We ran r2SCAN on TiNi (space group P21/c) (no spin) and found that its formation enthalpy is -0.4 eV per atom. Measurements on TiNi (B2, Pm-3m) find a formation enthalpy of -67.7 kJ/mol (298.15 K, calorimetry). We ran r2SCAN on the lanthanum zinc oxide LaZnO2 (space group P4mm, no. 99) and found that its net magnetic moment μ is 0.0 μB/atom. We ran r2SCAN on the Na-Pd-Zn compound NaPdZn (space group Pmmm, no. 47) and found that its volume is 22 A^3/atom. When NbC6 (space group P6/mmm) is calculated with r2SCAN, the crystallographic density Dx is 4.37 g cm⁻³, the E_hull (compound itself excluded from the hull) is 533 meV per atom, the crystal binding energy relative to isolated atoms is 7.10 eV per atom and the density of states at the Fermi energy is 0.20 per eV per atom. When Be7BP3 (space group R3m) is calculated with r2SCAN, the net magnetic moment μ is 0.0 μB/atom. We ran r2SCAN+rVV10 on the Sb2SnTeZn2 (10-11) surface (space group P3m1, no. 156) and found that its surface formation energy is 0.6 J m-2. We ran r2SCAN on silicon diselenide (SiSe2) (space group Ibam, no. 72) and found that its crystallographic density Dx is 3.37 g cm⁻³, its E_hull (compound itself excluded from the hull) is 9 meV per atom and its crystal binding energy relative to isolated atoms is 3.76 eV per atom. Experimentally, it has a density of 3.65 g/cm³. Experimentally, SiSe2 (phase not stated) has a cohesive energy of 3.61 eV per atom (heats of formation). When the magnesium mercury zinc telluride Mg2HgZnTe4 (space group I-4, no. 82) is calculated with r2SCAN+rVV10, the crystallographic density Dx is 5.30 g cm⁻³, the E_hull (compound itself excluded from the hull) is 16 meV per atom and the crystal binding energy relative to isolated atoms is 2.68 eV per atom. We ran r2SCAN on the tungsten oxide W3O5 (space group Pnma, no. 62) and found that its formation enthalpy is -1.9 eV per atom. When cubic FeSbV is calculated with r2SCAN, the calculated energy band gap is 0.0 eV. When Rh5As4P (space group P4/mmm) is calculated with r2SCAN+rVV10, the crystallographic density Dx is 8.92 g cm⁻³, the E_hull (compound itself excluded from the hull) is 385 meV per atom, the crystal binding energy relative to isolated atoms is 4.75 eV per atom and the density of states at the Fermi energy is 0.54 per eV per atom. We ran r2SCAN on thallium bismuth telluride (TlBiTe2) (space group R-3m, no. 166) and found that its formation enthalpy is -0.4 eV per atom. When a (001) slab of manganese palladium arsenide Mn2Pd4As (space group P-4m2, no. 115) is calculated with r2SCAN, the electron work function is 5.0 eV. We ran r2SCAN+U on the lithium iron fluoride Li2FeF4 (space group Cmmm, no. 65) and found that its net magnetic moment μ is 0.0 μB/atom. When Sr2Fe2AsO3 (space group P4/nmm) is calculated with r2SCAN, the maximum atomic magnetic moment μ_max is 3.62 Bohr magnetons, the magnetization is 0.00 T and the energy by which FM order is favored over the best competing order is -259.3 meV per magnetic atom. When Be4Mg3P4S (space group R-3m, no. 166) is calculated with r2SCAN+rVV10, the shear modulus is 64 GPa and the tensile modulus is 156 GPa. We ran r2SCAN+DMFT at 600 K with a fixed double counting, paramagnetic on the Ni-Pd-Cu compound Ni4Pd4Cu (space group I4/mmm, no. 139) and found that its band gap of the paramagnetic state from DMFT is 0.0 eV, its highest DMFT-calculated instantaneous local moment along the quantization axis is 1.06 Bohr magnetons and its largest persistent on-site moment along one axis in the paramagnetic DMFT solution is 0.50 Bohr magnetons. When the (221) surface of Re3Co (space group Pm-3n) (no spin) is calculated with PBEsol, the surface formation energy is 3.3 J m-2. When the (011) surface of HfTi2Co4Sn2Sb (space group Imm2) is calculated with PBEsol, the surface formation energy is 2.0 J m-2. When the bismuth tantalum oxide BiTa3O9 (space group P21/m, no. 11) is calculated with HSE06, the calculated energy band gap is 4.3 eV. When the gallium molybdenum oxide Ga3MoO6 (space group P-3m1, no. 164) is calculated with HSE06, the calculated energy band gap is 1.6 eV. We ran r2SCAN+U on the nickel vanadium oxide Ni3VO5 (space group P-1, no. 2) and found that its maximum atomic magnetic moment μ_max is 1.69 Bohr magnetons, its magnetization is 0.06 T and its energy by which FM order is favored over the best competing order is -55 meV per magnetic atom. We ran r2SCAN on ZnRu2O5 (space group C2/c) and found that its volume is 11 A^3/atom. When the Cr-Sn-Bi compound Cr2SnBi4 (space group P4/mbm, no. 127) is calculated with r2SCAN+rVV10, the maximum atomic magnetic moment μ_max is 3.79 Bohr magnetons, the magnetization is 0.00 T, the magnitude of the spin polarization at the Fermi level is 0.00 % and the energy by which FM order is favored over the best competing order is -77 meV per magnetic atom. We ran r2SCAN+U on the iron indium gallium oxide Fe6In7GaO21 (space group P63/m, no. 176) and found that its shear modulus is 76 GPa and its tensile modulus is 201 GPa. When the gadolinium titanium oxide Gd3TiO6 (space group R-3, no. 148) is calculated with r2SCAN+U, the crystallographic density Dx is 7.10 g cm⁻³ and the E_hull (compound itself excluded from the hull) is 21 meV per atom. When the lanthanum bismuth hafnium oxide LaBiHfO5 (space group P21/c, no. 14) (NM calculation) is calculated with r2SCAN+rVV10, the volume is 15 A^3/atom. When the tin vanadium oxide SnV2O5 (space group Cc, no. 9) is calculated with r2SCAN+U+rVV10, the net magnetic moment μ is 0.0 μB/atom. When Zr2WO7 (space group Pc) is calculated with r2SCAN+rVV10, the formation enthalpy is -3.2 eV per atom. When the zinc molybdenum oxide ZnMo2O5 (space group P3m1, no. 156) is calculated with r2SCAN, the volume is 11 A^3/atom. When a (131) slab of potassium thallium scandium sulfide K3TlSc2S6 (space group C2/m, no. 12) is calculated with r2SCAN, the ionization potential (IP) is 5.0 eV. When the Br2Hf2S (0001) surface (space group P63/mmc, no. 194) is calculated with r2SCAN+D4, the surface formation energy is 0.1 J m-2.